Simulation summary

Q: What does hybrid DFT (HSE06) give for an O atom (bonded to 2 Si at 1.62 to 1.63 Å with an angle of 149°; 3.3 Å from the defect's centre; 0.6 Å into the amorphous SiO2 from the interface) at a Si dangling bond (backed by three Si, a centre of the Pb family) (charge 0; spin moment 1 μB; 1.1 Å into the Si from the interface) in a stack of SiO2-covered Si(001) (model #2) (remark: one small model of the interface)?
A: The intrinsic-atomic-orbital (IAO) charge of O (ground state) is -0.90 e.

Q: What does hybrid DFT (HSE06) give for an O atom (bonded to 2 Si at 1.64 to 1.70 Å with an angle of 128°; 3.2 Å from the defect's centre; 1.4 Å into the amorphous SiO2 from the Si/SiO2 interface at the channel's upper face) at a Si dangling bond (backed by three Si) (charge -1; 0.4 Å into the Si from the Si/SiO2 interface at the channel's upper face) in a stack of La-doped HfO2/SiO2 dielectric stack on the (001) surface of silicon (remark: one small model of the interface)?
A: The intrinsic-atomic-orbital (IAO) charge of O (ground state) is -0.90 e.

Task: estimate the hybrid DFT (HSE06) result for an O atom (bonded to 1 Si at 1.65 Å and 1 Al at 1.93 Å with an angle of 124°; 0.9 Å into the amorphous Al2O3 from the interface at the Si face (0001) of 4H-SiC) in a stack of Al2O3/4H-SiC(0001) interface (remark: one small model of the interface).
Answer: intrinsic-atomic-orbital (IAO) charge of O (ground state) -0.87 e

Task: estimate the hybrid DFT (HSE06) result for an O atom (bonded to 2 Ga at 1.86 to 1.89 Å, 1 Hf at 2.26 Å and 1 In at 2.34 Å; 3.3 Å from the defect's centre; 2.0 Å into the amorphous InGaZnO4 from the interface) at interstitial H (charge +1; 0.4 Å into the amorphous HfO2 from the interface) in a stack of amorphous HfO2 film on amorphous InGaZnO4 (remark: one small model of the interface; includes a wider rearrangement of the stack).
Answer: intrinsic-atomic-orbital (IAO) charge of O (ground state) -0.76 e